Calculated properties

1. amorphous Mo3Si, melt-quenched: DFT (PBEsol) (remark: not fully relaxed; a learned potential made the glass) minimum Si–Si interatomic distance 2.35 Å, shortest Si–Mo distance 2.36 Å, minimum Mo–Mo interatomic distance 2.38 Å